First-principles data

crystal; symmetry; method; magnetic moment [Bohr magnetons per atom]
Pt2Ba2S; R-3m, no. 166; HSE06; 0.00
LaTlSe2; R-3m, no. 166; r2SCAN; 0.00
Mo3Zn2O8; P6_3mc, no. 186; r2SCAN; 0.00
KIBr2Cl2; P2_1/m, no. 11; r2SCAN+rVV10; 0.00
monazite-type PbSeO4; -; r2SCAN+rVV10; 0.00
AlReSi; Imm2, no. 44; r2SCAN+rVV10; 0.00
PON; P2_12_12_1, no. 19; HSE06; 0.00
NaBeTaO4; Pnma; PBEsol; 0.00
CdAc2O4; P2_1/c, no. 14; r2SCAN; 0.00
PdMo4P5; P6_3/mmc, no. 194; PBEsol; 0.00
Cd5Se4I2; P-3m1; optB86b-vdW; 0.00
Y2PBr2; R-3m, no. 166; r2SCAN+rVV10; 0.00
PbSb2O6-type CaSb2O6; P-31m; r2SCAN+rVV10; 0.00
SrHgZn; P63/mmc; r2SCAN; 0.00
SnPb2Na; P4/mmm, no. 123; r2SCAN+rVV10; 0.00
CuNa2RbO2; I4/mmm, no. 139; r2SCAN+rVV10; 0.00
Pb2CN2S; R-3m, no. 166; r2SCAN+rVV10; 0.00
NiF3; C2/c, no. 15; r2SCAN+U; 0.25
PoSe2; R-3m, no. 166; r2SCAN+rVV10; 0.00
RbKF6; I422; r2SCAN+rVV10; 0.00
Co2Cu3Li5O10; C2/m, no. 12; r2SCAN+U; 0.00
LuRb2CsF6; Fm-3m, no. 225; r2SCAN; 0.00
Ag2BaO2; P-3m1, no. 164; r2SCAN+rVV10; 0.00
TaCo2Te2; Pnma, no. 62; r2SCAN+rVV10; 0.00